DFT results

Formula, Space group, System, Theory, "Closest bismuth–aluminum distance, charge state 0 [angstrom]", "Bi off-site displacement, q = 0 [angstrom]"
Al8SbAs7, F-43m, "Bi on Sb's site, an ordered alloy", DFT-HSE06, 2.63, 0.01